DFT results

Ir2CaSiGe (space group I4mm, #107) was studied in PET-OMat-S (machine-learned potential), where its mean atomic volume equals 18 Å³ per atom.

Ni6GeAs (space group P4/mmm, #123) was studied in DFT-PBEsol, where its lowest zone-centre optic mode frequency (negative when imaginary) equals 123.5 1/cm, its phonon-limited in-plane resistivity ρab at 300 K equals 25.14 uOhm cm, its e-ph resistivity at 300 K (I ∥ c) equals 36.30 uOhm cm, its electron-phonon coupling constant λ equals 0.210 and its electronic MFP λe (T = 300 K) equals 6.363 nm.

Co5Al3 (space group Im-3m) was studied in r2SCAN+rVV10, where its formation energy per atom equals -0.4 eV atom⁻¹.

Within DFT (r2SCAN), anti-ReO3 cuprous nitride (ε_biax = +2.25% in the (001) plane) is found to have a lowest zone-centre optic mode frequency (negative when imaginary) of 89.24 1/cm.

Within r2SCAN+D3(BJ), BBr3 (space group P63/m) (at 4 GPa) (remark: without LO-TO splitting) is found to have a highest Γ-point phonon frequency of 807 1/cm.

2H delafossite copper(I) aluminate was studied in DSH, where its computed band gap Eg equals 4.2 eV.

fluorite-type In2Pt (strained +1.5% in shear between [110] and [001]) was studied in DFT (LDA), where its DOS near EF (about ±0.2 eV) equals 0.371 states/eV per atom, its avg. Fermi velocity vF equals 11.54 10⁵ m/s, its ΔE vs. the undeformed cell equals 0.463 meV/atom and its shear stress equals 0.469 GPa.

Within hybrid DFT (HSE06), Rb4H2O2BrCl (space group Pm, #6) is found to have a formation energy referenced to the P21/m phases of Rb2HOBr and Rb2HOCl of 1.847 meV/atom.

Ti4Fe (space group I4/m) (at 6 GPa) was studied in DFT (r2SCAN), where its ΔV/V0 equals -4.032 %.

Within DFT (r2SCAN), the silver magnesium gallium sulfide AgMg2GaS4 (space group I-42m, #121) is found to have a lowest zone-centre optic mode frequency (negative when imaginary) of 60.87 1/cm, a Tr(κL)/3 at 300 K of 3.627 W/m·K, a 300 K lattice thermal conductivity (LTC) transverse to the c axis of 3.799 W/m·K, a lattice thermal conductivity parallel to c (300 K) of 3.284 W/m·K and an average κL at 300 K (isotopically pure) of 3.666 W/m·K.

Within optB88-vdW, the scandium gold selenide ScAuSe2 (space group R3m, #160) is found to have a mean atomic volume of 24 Å³ per atom.

SnCu2BeSe2S2 (space group C2, #5) was studied in SevenNet-0 (machine-learned potential), where its GH equals 22.58 GPa, its Young's modulus (Voigt–Reuss–Hill average) equals 60.86 GPa, its highest Γ-point phonon frequency of the simulation cell equals 495.6 1/cm, its formation energy referenced to the I-4 phases of BeCu2SnSe4 and BeCu2SnS4 equals 9.150 meV/atom, its isotropic Poisson ratio (VRH) equals 0.348 and its vL (polycrystal) equals 4.454 km s⁻¹.